First-principles data

- RhRuZrMg [#216], Fe substituting for Rh (FeRh), 1/8 substitution: r²SCAN (remark: doubtful) net spin magnetisation per cell 3.038 μB
- BeSrF4 [#14], Ga substituting for Be (GaBe), 1/8 substitution: GGA-PBEsol net spin magnetisation per cell 1 μB
- chalcopyrite MgSiP2, Re substituting for Mg (ReMg), x_Re = 6.25%: r²SCAN net spin magnetisation per cell 1 μB, maximum spin magnetic moment on a single atom 0.370 μB
- WBa2O5 [#62], Fe substituting for W (FeW), 1/4 substitution: GGA-PBEsol net spin magnetisation per cell 4 μB, maximum spin magnetic moment on a single atom 2.102 μB
- CoRhRu [#156], Pd substituting for Rh (PdRh), 1/9 substitution: BEEF-vdW (remark: doubtful) net spin magnetisation per cell 14.8 μB
- AlCr3Mn2Se8 [#166], As substituting for Se (AsSe) (next to 3 Cr and 1 Mn), 1/16 substitution: r²SCAN net spin magnetisation per cell 37 μB, maximum spin magnetic moment on a single atom 4.346 μB
- Cd5S2Se3 [#8], Al substituting for Cd (AlCd) (site 4 of 5), 1/15 substitution: PBE0 (remark: doubtful) net spin magnetisation per cell 0.000 μB, maximum spin magnetic moment on a single atom 0.000 μB
- FrBrCl3 [#1], neutral Cl monovacancy (VCl) (site 1 of 6), periodic cell with 30 atoms: GGA-PBEsol net spin magnetisation per cell 1 μB, maximum spin magnetic moment on a single atom 0.469 μB